Calculated properties

Ac3InN in No. 221 by r2SCAN+rVV10 -> surface energy of the most stable facet and termination 0.73 J/m^2, work function of the most stable termination of the lowest-energy surface 2.72 eV
Σ5(310) Ir boundary containing Zr solute by PBE -> solute segregation energy ΔE_seg -1.79 eV per solute, embrittling potency of the solute -0.915 eV per solute, energy of segregation of the least tightly bound solute -1.79 eV, e_GB 1.09 angstrom
H in a dilute Rh–Cu alloy (10 ppm Cu) subjected to +0.7 GPa at 145 °C by PBE with harmonic solubility and trapping (remark: positive pressure is hydrostatic tension) -> log10(K_S,app [mol/(m³ Pa^½)]) -2.87
ThUGa3Al3 in P-6m2 by r2SCAN meta-GGA -> mean atomic volume 20.3 Å3/atom